HSE run on B1 MgO, H interstitial paired with Sc on the Mg site, charge +1, spin 1/2, about C3v symmetry, nucleus: Mg with 1 H at 1.88 Å and 6 O at 2.04 to 2.24 Å, 1.88 Å from the atom with the most spin, mean of 3 alike (remark: this charge is never the stable one) finished: ²⁵Mg nuclear quadrupole coupling constant = 0.59 MHz, N↑ − N↓ in the atom's Voronoi cell = -0.002 electrons, integrated s spin density inside the atomic PAW sphere = -0.001 electrons, d contribution to the site's PAW-sphere spin magnetisation = 0.001 electrons
CCSD(T)//ωB97X-D3(BJ) run on gas-phase ion-pair formation e⁻ + MoCp(NH2)2 → Mo(NH2)2⁺ + Cp⁻ + e⁻ (remark: not checked against measurements; a ground state's spin is unsure) finished: 0 K thermochemical limit for the reaction = 8.59 eV
r²SCAN+rVV10 run on α-cristobalite SiO2(101) at a hydroxyl coverage of 4.9 nm⁻² (one OH per silanol Si), reaction O-WF5* + Me2NNH2 → O-WF4(NHNMe2)* + HF (co-reactant's ligand exchange; following O-H* + WF6 → O-WF5* + HF; the grafted W is bonded to one O of the surface), cell area 1.63 nm² finished: change in zero-point energy from the adsorbed initial state to the transition state = -0.16 eV, zero-point correction to ETS − E(separated reactants) = -0.13 eV, ΔZPE of adsorption prior to reaction = 0.03 eV, vibrational zero-point energy of the separated products relative to the separated reactants = -0.13 eV
optB88-vdW//rev-vdW-DF2 run on reaction MoCp(CO)2(NO)* → MoCp(CO)(NO)* + CO* on Mo(321) precovered with 10.8 NH per nm², supercell area of 1.67 nm² (remark: the same calculation in rev-vdW-DF2 missed its lab check on clean surfaces' barriers; the surface itself rearranges; an adsorbed state may be short-lived; it may split as it lands; the saddle has no imaginary mode on a rigid slab; an earlier saddle may be higher) finished: activation energy (Ea) relative to the adsorbed reactant state = 0.27 eV